* PdScAs (P-62m): r²SCAN wavelength of the reflectance dip 410 nm, minimum reflectance of the dip 41 %
* ScCmGe2O7 (C2): r²SCAN total magnetization 7 μB per formula unit, saturation magnetization 0.55 T
* NaSr3PtO6 (R-3c): r²SCAN resistivity × MFP, worst axis 66.6 ×10⁻¹⁶ Ω m², degree of transport spin polarisation -99 %
* Y5C (R-3m): r²SCAN net spin moment 0.00 μB per atom
* FeNbTi2 (P4/mmm): r²SCAN Ti magnetic moment -0.34 μ_B, Fe magnetic moment 1.33 μ_B
* InZrNi2 (Pmma): r²SCAN unscreened Drude plasma frequency ħω_p 3.68 eV, lowest principal unscreened plasma frequency 2.48 eV, position of the lowest plasmon resonance 13.50 eV, −ε′/ε″ (633 nm) 0.19, fraction of incident sunlight absorbed by an opaque specimen 39 %, visible transmittance T_vis at a film thickness of 10 nm 23 %
* Np3AgTl4O12 (Im-3m): r2SCAN+U max. atomic-sphere spin moment m_s 1.04 μ_B
* Ca2Rh3CuSb4 (P-4m2): r²SCAN density of states at the Fermi level with spin-orbit coupling 0.48 per eV per atom
* Sr2Ti2O5 (Pbam): r2SCAN+U mean Bader charge on strontium atoms 1.58 e, mean Bader charge on titanium atoms 1.91 e, mean Bader charge on oxygen atoms -1.40 e
* Li2O (P4_2/mnm): r²SCAN zz component of the Li electric-field-gradient tensor in its principal axis system 0.51 ×10²¹ V/m², EFG asymmetry (Li) 0.23, absolute value of eQV_zz/h at the lithium nucleus 0.494 MHz, highest-frequency Li NQR line 0.249 MHz, zz component of the O electric-field-gradient tensor in its principal axis system -2.50 ×10²¹ V/m², EFG asymmetry (O) 0.30
* TaLa2ON3 (Immm): r²SCAN hole effective mass along [001] 0.58 m₀, hole effective mass along the b axis 0.62 m₀, a-axis hole mass m_h,a 3.5 m₀
* Mn3W4 (P6/mmm): r²SCAN R(450 nm) 56 %, R(550 nm) 59 %, R(633 nm) 60 %, R(650 nm) 61 %
* C10H14CoN8O2 (P-1): r2SCAN+rVV10 absolute value of eQV_zz/h at the oxygen nucleus 7.08 MHz, highest-frequency O NQR line 1.96 MHz
* Rh6HfSiP3 (P-6): r²SCAN Re ε_r at 633 nm wavelength 11, Im(ε) at 633 nm 22
* La5Si2BO13 (Pm): r²SCAN calculated E_g 4.88 eV
* α-FeSO4 (Cmcm): r2SCAN+U shifted to the HSE06 gap direct absorption onset at α = 1 μm⁻¹ 4.28 eV, calculated absorption onset relative to the band gap 0.34 eV, direct absorption onset at α = 10 μm⁻¹ 6.11 eV, linear absorption coefficient (direct transitions, 589 nm) 0.00 per μm, ideal solar cell efficiency for a 0.5 μm thick absorber with direct absorption only 0.0 %
* BaCd2(AsO4)2 (R-3): r²SCAN average volume of barium atoms by Bader partitioning 24.2 Å³, average volume of cadmium atoms by Bader partitioning 14.0 Å³, average volume of arsenic atoms by Bader partitioning 7.8 Å³, average volume of oxygen atoms by Bader partitioning 14.4 Å³
* Ru5MnSi4 (P4/mmm): r²SCAN zz component of the Mn electric-field-gradient tensor in its principal axis system 1.72 ×10²¹ V/m², EFG asymmetry (Mn) 0.10, absolute value of eQV_zz/h at the manganese nucleus 13.8 MHz, highest-frequency Mn NQR line 4.12 MHz
* Fe17Tb2N3 (R-3m): r²SCAN density of states at the Fermi level 0.41 per eV per atom
* CuSmSi (P6_3/mmc): r²SCAN ε_2^inter(3 eV) 8.1, ε_2^inter(5 eV) 11
* LaMg2Pd4Zn (R-3m): r²SCAN zinc 3d occupation number per atom 10, mean energy of the filled zinc 3d states measured from the Fermi level -7.40 eV
* PtFe3Hf2 (P6_3/mmc): r²SCAN net spin moment 0.00 μB per atom
* Ti2NiP (P21/m): r²SCAN zz component of the Ni electric-field-gradient tensor in its principal axis system -2.77 ×10²¹ V/m², EFG asymmetry (Ni) 0.11, absolute value of eQV_zz/h at the nickel nucleus 10.8 MHz, highest-frequency Ni NQR line 5.43 MHz, zz component of the P electric-field-gradient tensor in its principal axis system 0.70 ×10²¹ V/m², EFG asymmetry (P) 0.35
* magnetoplumbite-type Al12PbO19: r2SCAN shifted to the HSE06 gap static index of refraction (electronic only) 1.81, high-frequency relative permittivity 3.29, 589 nm refractive index 1.84, static electronic birefringence 0.022, optical anisotropy Δn (589 nm) 0.025, Abbe's number 50
* double perovskite Ba2CdWO6 (Fm-3m): r²SCAN m*_DOS (electrons) 4.0 m₀, conduction-band effective DOS at room temperature 2e+20 cm^-3, E_CB2 − E_CB1 0.59 eV, effective hole mass 0.83 m₀, m_h* (DOS) 9.2 m₀, hole effective density of states (Nv) at room temperature 7e+20 cm^-3
* Ni3Ir (Imm2): r²SCAN net spin moment 0.65 μB per atom
* CsCuF6 (R-3m): r²SCAN mean Bader charge on cesium atoms 0.99 e, mean Bader charge on copper atoms 1.93 e, mean Bader charge on fluorine atoms -0.49 e
* PdNi3TiZr2As4 (Pm): r²SCAN zirconium 4d occupation number per atom 3.1, mean energy of the filled zirconium 4d states measured from the Fermi level -3.00 eV, titanium 3d occupation number per atom 3.0, mean energy of the filled titanium 3d states measured from the Fermi level -2.34 eV, nickel 3d occupation number per atom 8.9, mean energy of the filled nickel 3d states measured from the Fermi level -2.18 eV
* Mn2HfTaO8 (Cmmm): r2SCAN+U unscreened plasma frequency 2.24 eV, rms electron group velocity at E_F 3.83 ×10⁵ m/s, product of resistivity and mean free path 37.8 ×10⁻¹⁶ Ω m², lowest free-carrier plasma energy 0.35 eV, largest principal plasma frequency 3.81 eV, ρ × λ (best axis) 13.1 ×10⁻¹⁶ Ω m²
* NbAg2Au8 (C2/m): r²SCAN density of states at the Fermi level 0.32 per eV per atom
* NbHf2Ge2 (P4/mbm): r²SCAN resistivity × MFP, worst axis 22.0 ×10⁻¹⁶ Ω m²
* InAu2Ba (R-3m): r²SCAN wavelength of the reflectance dip 420 nm, minimum reflectance of the dip 29 %